DFT results

We ran ωB97M-V/SMD//B3LYP-D4 with no outer waters on Hf(C$_2$H$_4$NO$_2$)(C$_2$H$_5$NO$_2$)(OH)(H$_2$O)$_3$²⁺ (aq) (pentagonal bipyramidal, singlet, ligand bound by 1 amine N and 2 carboxyl O, protonated at amine N; ligand, in any protonation state: glycinate) and found that its IAO net charge q(Hf) is 1.73 e, its q$_{IAO}$(C$_2$H$_4$NO$_2$ ligand) is -0.38 e, its q$_{IAO}$(C$_2$H$_5$NO$_2$ ligand) is 0.40 e, its IAO group charge averaged over the water ligands is 0.19 e, its partial charge on the hydroxide ligand from intrinsic atomic orbital analysis is -0.34 e and its IAO charge on the most positive H is 0.450 e.